DFT results

compound & space group & system & functional & remark & result \\
\hline
monoclinic ZrO2 & P21/c & Ga on Zr's site next to N on O's site, charge +3, spin 1/2, on the O site with 3 Zr at a mean 2.09 Å, about C1 symmetry, nucleus: O with 1 Ga at 1.91 Å and 3 Zr at 2.21 to 2.29 Å, 2.72 Å from the atom with the most spin & HSE & - & a_iso(¹⁷O) -2.29 MHz; ¹⁷O dipolar hyperfine coupling T (A∥ = a_iso + 2T) -2.37 MHz; e²qQ/h for ¹⁷O -2.17 MHz; asymmetry parameter of the electric-field-gradient (EFG) tensor 0.37; atomic spin population (Voronoi partitioning) 0.013 electrons; Np↑ − Np↓ in the atom's PAW sphere 0.010 electrons \\
ordered Hf0.5Zr0.5O2 & Pc & complex of hafnium-site lanthanum and hydrogen at an interstitial site (La_{Hf}–H_{i}), polar orthorhombic phase, Hf and Zr in alternate (001) planes, charge +1, spin 1/2, about C1 symmetry, nucleus: O with 2 Hf at 2.04 to 2.14 Å and 1 Zr at 2.15 Å, 4.55 Å from the atom with the most spin & r²SCAN on HSE06 geometries & a lower, rearranged state exists; in a test radical the isotropic part was over 25% off the all-electron value & a_iso(¹⁷O) -4.88 MHz; ¹⁷O dipolar hyperfine coupling T (A∥ = a_iso + 2T) -5.03 MHz \\
monoclinic HfO2 & P21/c & Mg on Hf's site next to W on Hf's site, charge -2, spin 1, about C1 symmetry, nucleus: O with 1 W at 1.96 Å, 1 Hf at 1.99 Å and 1 Mg at 2.17 Å, 1.96 Å from the atom with the most spin & DD-PBE0 on HSE06 geometries & - & a_iso(¹⁷O) 0.54 MHz; ¹⁷O dipolar hyperfine coupling T (A∥ = a_iso + 2T) -2.98 MHz; e²qQ/h for ¹⁷O -2.67 MHz; atomic spin population (Voronoi partitioning) 0.068 electrons \\
B1 magnesium oxide & - & magnesium-site titanium (TiMg), charge 0, spin 1, about C2h symmetry, nucleus: O with 5 Mg at 2.07 to 2.12 Å and 1 Ti at 2.14 Å, 2.14 Å from the atom with the most spin, mean of 4 alike & r²SCAN on HSE06 geometries & in a test radical the isotropic part was over 25% off the all-electron value & a_iso(¹⁷O) -0.77 MHz; ¹⁷O dipolar hyperfine coupling T (A∥ = a_iso + 2T) -1.92 MHz \\
quartz (silica) & P3_221 & iridium at an interstitial site (Ir_{i}), charge +2, spin 1/2, about C1 symmetry, nucleus: O with 2 Si at 1.68 to 1.69 Å and 1 Ir at 2.07 Å, 2.07 Å from the atom with the most spin & r²SCAN on HSE06 geometries & in a test radical the isotropic part was over 25% off the all-electron value & a_iso(¹⁷O) -4.10 MHz; ¹⁷O dipolar hyperfine coupling T (A∥ = a_iso + 2T) -1.52 MHz \\
rutile SnO2 & P42/mnm & Rh on Sn's site, charge 0, spin 1/2, about D2h symmetry, nucleus: O with 1 Rh at 2.01 Å and 2 Sn at 2.06 to 2.07 Å, 2.01 Å from the atom with the most spin, mean of 4 alike & HSE & - & a_iso(¹⁷O) -2.18 MHz; ¹⁷O dipolar hyperfine coupling T (A∥ = a_iso + 2T) -5.25 MHz; e²qQ/h for ¹⁷O 7.54 MHz; asymmetry parameter of the electric-field-gradient (EFG) tensor 0.40; atomic spin population (Voronoi partitioning) 0.021 electrons; Np↑ − Np↓ in the atom's PAW sphere 0.016 electrons \\
beta-gallium oxide & C2/m & complex of oxygen-site nitrogen and lithium at an interstitial site (N_{O}–Li_{i}), charge +1, spin 1/2, on the O site with 3 Ga at a mean 1.87 Å, about C1 symmetry, nucleus: O with 3 Ga at 1.81 to 1.94 Å, 2.94 Å from the atom with the most spin & PBEsol on HSE06 geometries & - & a_iso(¹⁷O) -3.02 MHz; ¹⁷O dipolar hyperfine coupling T (A∥ = a_iso + 2T) -6.17 MHz; e²qQ/h for ¹⁷O 6.06 MHz; atomic spin population (Voronoi partitioning) 0.037 electrons \\
disilicon dinitride oxide (Si2N2O) & Cmc2_1 & complex of oxygen-site fluorine and an oxygen-on-nitrogen antisite defect (FO–ON), charge +1, spin 1/2, about C1 symmetry, nucleus: O with 2 Si at 1.60 to 1.64 Å, 3.51 Å from the atom with the most spin & DD-PBE0 on HSE06 geometries & this charge is never the stable one & a_iso(¹⁷O) -2.78 MHz; ¹⁷O dipolar hyperfine coupling T (A∥ = a_iso + 2T) -1.63 MHz; e²qQ/h for ¹⁷O -5.67 MHz; atomic spin population (Voronoi partitioning) 0.019 electrons \\